Computed values

Q: What does r2SCAN give for Pt$_6$PdTi (P4/mmm)?
A: The 450 nm reflectance is 72 %, the 550 nm reflectance is 71 %, the 633 nm reflectance is 72 % and the 650 nm reflectance is 71 %.

Task: estimate the r2SCAN result for ZnAu (P2/m).
Answer: 450 nm reflectance 66 %, 550 nm reflectance 66 %, 633 nm reflectance 69 % and 650 nm reflectance 73 %

Task: estimate the r2SCAN result for Tl$_3$Dy (Pm$\bar{3}$m).
Answer: 450 nm reflectance 65 %, 550 nm reflectance 72 %, 633 nm reflectance 76 % and 650 nm reflectance 75 %

Task: estimate the r2SCAN result for Ti3Ni3Pd (P63/m).
Answer: 450 nm reflectance 59 %, 550 nm reflectance 56 %, 633 nm reflectance 55 % and 650 nm reflectance 55 %

Q: What does r2SCAN give for AlZr4N2S (P-6m2)?
A: The 450 nm reflectance is 52 %, the 550 nm reflectance is 54 %, the 633 nm reflectance is 52 % and the 650 nm reflectance is 53 %.

Task: estimate the r2SCAN result for RhLaCa$_2$ (Pnma).
Answer: 450 nm reflectance 48 %, 550 nm reflectance 52 %, 633 nm reflectance 57 % and 650 nm reflectance 57 %

Q: What does r2SCAN give for Cu4InGa (C2/m)?
A: The 450 nm reflectance is 61 %, the 550 nm reflectance is 61 %, the 633 nm reflectance is 60 % and the 650 nm reflectance is 61 %.

Q: What does r2SCAN give for Pd$_2$MgCaGe$_2$ (P$\bar{3}$m1)?
A: The 450 nm reflectance is 30 %, the 550 nm reflectance is 65 %, the 633 nm reflectance is 72 % and the 650 nm reflectance is 72 %.

Q: What does r2SCAN give for AuNiSe$_2$ (P6$_3$/mmc)?
A: The 450 nm reflectance is 32 %, the 550 nm reflectance is 42 %, the 633 nm reflectance is 35 % and the 650 nm reflectance is 33 %.

Task: estimate the r2SCAN result for Sc4HfIr5 (P4/mmm).
Answer: 450 nm reflectance 35 %, 550 nm reflectance 47 %, 633 nm reflectance 61 % and 650 nm reflectance 63 %

Task: estimate the r2SCAN result for Pd2RhTe2 (Ibam).
Answer: 450 nm reflectance 52 %, 550 nm reflectance 59 %, 633 nm reflectance 57 % and 650 nm reflectance 57 %

Q: What does r2SCAN give for AlZn$_2$PdLa (Imm2)?
A: The 450 nm reflectance is 58 %, the 550 nm reflectance is 58 %, the 633 nm reflectance is 60 % and the 650 nm reflectance is 61 %.

Task: estimate the r2SCAN result for AlInNi$_2$La$_2$ (Cm).
Answer: 450 nm reflectance 51 %, 550 nm reflectance 51 %, 633 nm reflectance 53 % and 650 nm reflectance 54 %

Task: estimate the r2SCAN result for CuDyAs$_2$ (P4/nmm).
Answer: 450 nm reflectance 40 %, 550 nm reflectance 43 %, 633 nm reflectance 48 % and 650 nm reflectance 49 %

Q: What does r2SCAN give for BiMg$_{15}$ (P$\bar{6}$m2)?
A: The 450 nm reflectance is 87 %, the 550 nm reflectance is 86 %, the 633 nm reflectance is 86 % and the 650 nm reflectance is 86 %.

Task: estimate the r2SCAN result for Pt$_9$ScY$_2$ (P4/mmm).
Answer: 450 nm reflectance 65 %, 550 nm reflectance 60 %, 633 nm reflectance 52 % and 650 nm reflectance 51 %

Q: What does r2SCAN give for Pt$_2$PdRhBa$_8$ (Cmmm)?
A: The 450 nm reflectance is 32 %, the 550 nm reflectance is 39 %, the 633 nm reflectance is 49 % and the 650 nm reflectance is 52 %.

Q: What does r2SCAN give for Ir$_2$TiZrLa$_2$ (Ibam)?
A: The 450 nm reflectance is 46 %, the 550 nm reflectance is 45 %, the 633 nm reflectance is 49 % and the 650 nm reflectance is 50 %.

Q: What does r2SCAN give for LaPt2O4 (I41/a)?
A: The 450 nm reflectance is 18 %, the 550 nm reflectance is 10 %, the 633 nm reflectance is 11 % and the 650 nm reflectance is 13 %.

Q: What does r2SCAN give for CuNiBaGe$_2$ (I$\bar{4}$m2)?
A: The 450 nm reflectance is 42 %, the 550 nm reflectance is 42 %, the 633 nm reflectance is 53 % and the 650 nm reflectance is 54 %.

Q: What does r2SCAN give for Al$_4$Ga$_2$Ca (P4$_2$/mnm)?
A: The 450 nm reflectance is 74 %, the 550 nm reflectance is 73 %, the 633 nm reflectance is 74 % and the 650 nm reflectance is 74 %.

Q: What does r2SCAN give for AlNiGe (P4/nmm)?
A: The 450 nm reflectance is 40 %, the 550 nm reflectance is 47 %, the 633 nm reflectance is 43 % and the 650 nm reflectance is 42 %.

Q: What does r2SCAN give for InZnPd (Cmcm)?
A: The 450 nm reflectance is 58 %, the 550 nm reflectance is 58 %, the 633 nm reflectance is 60 % and the 650 nm reflectance is 60 %.

Task: estimate the r2SCAN+rVV10 result for pyrite-type platinum dibismuthide.
Answer: 450 nm reflectance 67 %, 550 nm reflectance 65 %, 633 nm reflectance 63 % and 650 nm reflectance 63 %

Task: estimate the r2SCAN result for ZnCu$_2$Pd (P4/mmm).
Answer: 450 nm reflectance 60 %, 550 nm reflectance 65 %, 633 nm reflectance 71 % and 650 nm reflectance 71 %

Q: What does r2SCAN give for Cr5Rh (P4/mmm)?
A: The 450 nm reflectance is 53 %, the 550 nm reflectance is 55 %, the 633 nm reflectance is 55 % and the 650 nm reflectance is 56 %.

Task: estimate the r2SCAN+rVV10 result for Ca2IrB (R3m).
Answer: 450 nm reflectance 47 %, 550 nm reflectance 39 %, 633 nm reflectance 36 % and 650 nm reflectance 41 %

Task: estimate the r2SCAN result for Al$_4$ZnRh$_5$ (P4/mmm).
Answer: 450 nm reflectance 47 %, 550 nm reflectance 48 %, 633 nm reflectance 50 % and 650 nm reflectance 51 %

Q: What does r2SCAN give for Zn$_2$Pd$_8$Hf (C2/m)?
A: The 450 nm reflectance is 54 %, the 550 nm reflectance is 57 %, the 633 nm reflectance is 59 % and the 650 nm reflectance is 59 %.

Q: What does r2SCAN give for Sc$_4$BSeS$_2$ (I$\bar{4}$m2)?
A: The 450 nm reflectance is 32 %, the 550 nm reflectance is 32 %, the 633 nm reflectance is 33 % and the 650 nm reflectance is 34 %.

Q: What does r2SCAN give for Pt$_3$ZrLa$_2$Ge$_4$ (P$\bar{4}$m2)?
A: The 450 nm reflectance is 46 %, the 550 nm reflectance is 49 %, the 633 nm reflectance is 53 % and the 650 nm reflectance is 54 %.

Task: estimate the r2SCAN result for In$_5$AgZr$_4$ (P4/mmm).
Answer: 450 nm reflectance 50 %, 550 nm reflectance 49 %, 633 nm reflectance 51 % and 650 nm reflectance 51 %